DFT results

compound, system, method, remark, migration barrier into a neighboring Mo vacancy [eV]
P_Mo substitutional defect in amorphous MoN, averaged over sites, RPBE on r2SCAN geometries, not checked against measurements; a learned potential made the glass; some hops don't start from their lowest state; some hops end in hardly any well; sites were chosen for an easy hop of the host's atom, 1.04